Computed values

MoNiAl10 (R-3), Rh substituting for Ni, 1 in 4 by r²SCAN -> density of states within about 0.4 eV of the Fermi energy 0.460 states/eV per atom
IrRh (R-3m, no. 166), neutral carbon interstitial defect (C<sub>i</sub>), 32 atoms/cell by HISS -> density of states within about 0.4 eV of the Fermi energy 0.727 states/eV per atom